PBEsol ΔSCF on HSE06 geometries gives an As atom (bonded to 1 Al at 2.43 Å and 3 Ga at 2.45 to 2.46 Å; 4.0 Å from the defect's centre; 4.9 Å into the Al0.25Ga0.75As from the interface) at Ga on As's site (charge 0; spin moment 2 μB; 4.9 Å into the Al0.25Ga0.75As from the interface) in a stack of Al0.25Ga0.75As/GaAs(001) with the Al0.25Ga0.75As coherently strained to the substrate (remark: atoms' shifts narrowly missed their lab check; one small model of the interface; the alloy is an ordered stand-in) an initial-state As 3d binding energy shift relative to the same atom in the defect-free structure of -0.14 eV and a final-state contribution to the As 3d core-level shift relative to the same atom without the defect of -0.04 eV.